First-principles data

a collision-limit estimate on ωB97M(2)//PBE0-D3(BJ) predicts that the gas-phase reaction Zr(OH)3 → Zr(OH)2 + OH (remark: not checked against measurements; a ground state's spin is unsure) has a log10 of an upper bound on the high-pressure rate constant in s⁻¹ (200 °C) of -45.3, a log10 of an upper bound on the high-pressure rate constant in s⁻¹ (300 °C) of -34.5 and a log10 of an upper bound on the high-pressure rate constant in s⁻¹ (400 °C) of -27.0.
a collision-limit estimate on ωB97M(2)//PBE0-D3(BJ) gives the gas-phase reaction HfCl3(OPh) → HfCl3 + OPh (remark: not checked against measurements) a log10 of an upper bound on the high-pressure rate constant in s⁻¹ (200 °C) of -30.8, a log10 of an upper bound on the high-pressure rate constant in s⁻¹ (300 °C) of -22.2 and a log10 of an upper bound on the high-pressure rate constant in s⁻¹ (400 °C) of -16.2.
a collision-limit estimate on ωB97M-V//PBE0-D3(BJ) gives the gas-phase reaction WCl5(NMe2) → WCl5 + NMe2 (remark: not checked against measurements; unsure, as CCSD(T) disagrees; spin-orbit coupling is treated only roughly) a log10 of an upper bound on the high-pressure rate constant in s⁻¹ (200 °C) of -0.6, a log10 of an upper bound on the high-pressure rate constant in s⁻¹ (300 °C) of 2.8 and a log10 of an upper bound on the high-pressure rate constant in s⁻¹ (400 °C) of 5.2.
a collision-limit estimate on CCSD(T)//PBE0-D3(BJ) predicts that the gas-phase reaction Ni(CO)3(py) → Ni(CO)3 + pyridine (py: pyridine) (remark: not checked against measurements) has a log10 of an upper bound on the high-pressure rate constant in s⁻¹ (200 °C) of 7.4, a log10 of an upper bound on the high-pressure rate constant in s⁻¹ (300 °C) of 9.2 and a log10 of an upper bound on the high-pressure rate constant in s⁻¹ (400 °C) of 10.5.
a collision-limit estimate on ωB97M(2)//PBE0-D3(BJ) predicts that the gas-phase reaction Ge(acnac)2 → Ge(acnac) + acnac (acnac: 4-methylamino-3-penten-2-onato) (remark: not checked against measurements) has a log10 of an upper bound on the high-pressure rate constant in s⁻¹ (200 °C) of -13.1, a log10 of an upper bound on the high-pressure rate constant in s⁻¹ (300 °C) of -7.1 and a log10 of an upper bound on the high-pressure rate constant in s⁻¹ (400 °C) of -2.9.
a collision-limit estimate on ωB97M-V//PBE0-D3(BJ) gives the gas-phase reaction Sn(NMe2) → Sn + NMe2 (remark: not checked against measurements; spin-orbit coupling is treated only roughly) a log10 of an upper bound on the high-pressure rate constant in s⁻¹ (200 °C) of -8.9, a log10 of an upper bound on the high-pressure rate constant in s⁻¹ (300 °C) of -4.6 and a log10 of an upper bound on the high-pressure rate constant in s⁻¹ (400 °C) of -1.5.
a collision-limit estimate on ωB97M-V//PBE0-D3(BJ) predicts that the gas-phase reaction CuCl → Cu + Cl (remark: not checked against measurements) has a log10 of an upper bound on the high-pressure rate constant in s⁻¹ (200 °C) of -26.5, a log10 of an upper bound on the high-pressure rate constant in s⁻¹ (300 °C) of -19.3 and a log10 of an upper bound on the high-pressure rate constant in s⁻¹ (400 °C) of -14.2.
a collision-limit estimate on ωB97M(2)//PBE0-D3(BJ) predicts that the gas-phase reaction Mo(CF3)F5 → MoF5 + CF3 (remark: not checked against measurements) has a log10 of an upper bound on the high-pressure rate constant in s⁻¹ (200 °C) of 10.2, a log10 of an upper bound on the high-pressure rate constant in s⁻¹ (300 °C) of 11.8 and a log10 of an upper bound on the high-pressure rate constant in s⁻¹ (400 °C) of 13.0.